First-principles data

fluorinated α-Al2O3(0001) with 10.2×10¹⁴ F/cm², ligand transfer F* + TiCl4 → Cl* + TiFCl3, which hands Cl to a top Al atom (originally bonded to 2 O and 2 F), surface unit cell of 1.37 nm²; r2SCAN+rVV10 (remark: not checked against measurements; the starting site has a lower form); adsorption energy E_ads prior to reaction, with negative values for exothermic adsorption: -0.86 eV; energy of reaction between the separated reactants and the separated products: -0.01 eV; energy of the adsorbed products relative to the separated reactants, before desorption: -1.02 eV; product desorption energy: 1.01 eV
NH2/H-terminated AlN(10-10) (one NH2 on each surface Al, one H on each surface N), band of the umbrella of CH3 bonded to Si (3 modes per cell) at the reacting site after the step N-H* + SiMe3(NMe2) → N-SiMe3* + HNMe2, 0.9 nm² supercell; DFT (PBEsol) (remark: not checked against measurements; the product may have lower forms; rough, from few k-points); in-plane infrared intensity I_x + I_y per cell: 100 km/mol
tetragonal Al2Cu [I4/mcm], isolated [110] nanowire with a diameter of 1.48 nm, made, 102 atoms per unit cell, composition Al68Cu34; r2SCAN meta-GGA; bond deficit of the ideal cut normalised to the bulk bond count (r_cut = 3.06 Å): 16 %; fraction of undercoordinated atoms in the ideal bulk-cut structure: 55 %
gas-phase dissociative electron attachment e⁻ + isoprene → CH3C(CH2)CHCH + H⁻, parent molecule: 2-methyl-1,3-butadiene; ωB97M-V//ωB97X-D3(BJ) (remark: not checked against measurements); E_th (thermochemical, 0 K): 3.95 eV
amorphous phase of In-Ga-Zn-O with 1:1:4 cation stoichiometry, Zn atom (bonded to 4 O at 1.95 to 2.09 Å), defect-free, melt-quenched sample 4; LAK on r2SCAN geometries (remark: such values missed their lab check; a learned potential made the glass); zinc-67 quadrupolar coupling C_Q: -18.4 MHz
hexagonal Re7B3 [P6_3mc], relaxed using the r2SCAN functional; HSE06 + Boltzmann transport with a constant mean free path (remark: the same calculation in r2SCAN missed its lab check); single-band carrier concentration at 295 K from the absolute value of the mean R_H: 7.15 ×10²² cm⁻³; carrier Hall mobility normalised to a mean free path of 1 nm at 295 K: 0.538 cm²/Vs
the reaction SiCl3OC(CH3)(CHC(CH3)(O))* → SiCl2OC(CH3)(CHC(CH3)(O))* + Cl* on Ni/Si-terminated NiSi(111); harmonic transition-state theory on r2SCAN+rVV10//rev-vdW-DF2 (remark: the same calculation in rev-vdW-DF2 missed its lab check on barriers; the surface itself rearranges; the saddle is mainly another motion than the bond's breaking); log₁₀(k_−1/s⁻¹), reverse step, per site with θ = 1 for each reacting adsorbate, T = 300 °C: -11.1
amorphous HfO2 with 6.7 OH per nm², Ga atom (bonded to 3 C, and to O of the surface) of intact adsorbed GaMe3, coverage 0.84 per nm²; PBEsol ΔSCF on r2SCAN+rVV10 geometries (remark: not checked against measurements; one small patch, and a learned potential made the glass); chemical shift of the Ga 2p3/2 binding energy referenced to Ga bonded to 3 C in trimethylgallium (TMG) vapor: -2.72 eV
bixbyite In2O3 [Ia-3], Ti on In's site next to interstitial O, charge 0, spin 1/2, on the In site with 6 O at a mean 2.19 Å, about C1 symmetry, nucleus: In with 6 O at 2.13 to 2.25 Å, 3.03 Å from the atom with the most spin; r2SCAN on HSE06 geometries (remark: this charge is never the stable one; the isotropic part lacks core polarization); ¹¹⁵In isotropic hyperfine constant: -48.6 MHz; axial hyperfine parameter b for indium-115 (with A∥ = a + 2b): -1.50 MHz
Ruddlesden-Popper-type Sr3Sn2O7, stress-free, space group Cmc21; r2SCAN+rVV10 (remark: not checked against measurements); average bond length d_av of Sr: 2.643 Å; minimum bond length around Sr: 2.422 Å; effective co-ordination number of strontium: 7.4; maximum displacement of strontium atoms from their ideal sites: 0.15 Å; average bond length d_av of Sn: 2.054 Å; minimum bond length around Sn: 2.045 Å
hexagonal GaN [P6_3mc], Li interstitial at the (10-10) IDB* inversion domain boundary, in the q = +1 charge state; HSE06 on r2SCAN geometries (remark: not checked against measurements); minimum segregation energy over the fault sites (E_seg < 0 when bound): -0.349 eV
indium zinc oxide (amorphous, 1 In per 2 Zn), O atom (bonded to 2 In and 2 Zn at 1.92 to 2.41 Å), defect-free, melt-quenched sample 2; HSE06 on r2SCAN geometries (remark: such values missed their lab check; a learned potential made the glass); C_Q(¹⁷O): 3.54 MHz